Calculated properties

Au2MgSiO4 (C2/m, monoclinic) by DFT (r2SCAN) (remark: without LO-TO splitting) → highest Γ-point phonon frequency 741 1/cm
Se2I2BrCl (P1) by rVV10 → cell volume per atom 36 Å3/atom